K2NdPmS4 (#10) / r²SCAN+rVV10 / me* (4° from c*) 0.74 mₑ / me* perpendicular to that axis 0.52 mₑ
Rb2RhF6 (P-3m1) / HSE06 / computed Eg (direct) 2.39 eV
C17H13F4NO (P-1) / r²SCAN+rVV10 / effective mass mn* for electrons 8° away from [1−10] 13 mₑ / effective mass mn* for electrons 21° away from [110] 22 mₑ
Ca2SnMoO6 (P21/c) / r2SCAN / magnetization 0.19 T
CaAgGa2 (#63) / r2SCAN / number of 4d electrons per silver atom in filled states 9.7 / DOS-weighted average of E − EF over occupied Ag 4d states -5.28 eV / number of 4s electrons per gallium atom in filled states 1.3 / DOS-weighted average of E − EF over occupied Ga 4s states -6.35 eV / number of 4p electrons per gallium atom in filled states 2.6 / DOS-weighted average of E − EF over occupied Ga 4p states -2.63 eV
Nd3Pt2 (#148) / r2SCAN / plasma frequency ωp 2.07 eV / vF,rms 2.19 ×10⁵ m/s / interconnect figure of merit ρλ 27.6 ×10⁻¹⁶ Ω m² / lowest Drude plasma frequency 2.03 eV / highest plasma frequency ωp in any direction 2.09 eV / figure of merit ρλ along the optimal transport axis 27.4 ×10⁻¹⁶ Ω m²
Ra3SiO5 (#140) / r2SCAN / distance to the convex hull 0.0 meV per atom / energy of cohesion 5.61 eV/atom / theoretical density 8.01 g/cm³ / ΔHf (incl. SOC) -3.023 eV/atom
MnAu2 (#62) / r2SCAN / computed Eg (with SOC) 0.00 eV
La2AgAl3Ge4 (P-4m2) / r2SCAN / E_f -0.42 eV/atom
C7H6N6O2 (#2) / r²SCAN+rVV10 / minimum hydrogen–nitrogen bond distance d_min 1.02 angstrom / minimum carbon–hydrogen bond distance d_min 1.08 angstrom / minimum oxygen–nitrogen bond distance d_min 1.22 angstrom / nearest-neighbour spacing d(N–N) 1.27 angstrom / minimum carbon–nitrogen bond distance d_min 1.33 angstrom / nearest-neighbour spacing d(C–C) 1.38 angstrom
SnSi2O6 (#15) / r2SCAN / electron DOS effective mass 0.50 mₑ / electron effective density of states (Nc) at 300 K 8.8e+18 cm⁻³ / CB1–CB2 separation 2.06 eV / hole mass 4.8 mₑ / hole density-of-states effective mass 8.9 mₑ / effective density of states for holes at T = 300 K 6.7e+20 cm⁻³
Zr4RuZn3 (#123) / r2SCAN / number of 4d electrons per zirconium atom in filled states 3.4 / DOS-weighted average of E − EF over occupied Zr 4d states -2.06 eV / number of 4d electrons per ruthenium atom in filled states 7.4 / DOS-weighted average of E − EF over occupied Ru 4d states -2.88 eV / number of 3d electrons per zinc atom in filled states 9.9 / DOS-weighted average of E − EF over occupied Zn 3d states -7.37 eV